[r2SCAN+U] NaNi2Al2Ge2SbO12 [C2, #5]: E_f = -2.13 eV per atom
[r2SCAN+rVV10] Zn4B6O13 [I-43m] (remark: no self-trapped carrier was found): self-trapping energy E_ST for electrons = 0.00 eV